First-principles data

At the r2SCAN meta-GGA level, HgBiO₃ (R3̄c) shows a net spin moment of 0.0 μB per atom.
According to r2SCAN meta-GGA, Ga₃Ir₄Th₂ (Cmce) has a net spin moment of 0.0 μB per atom.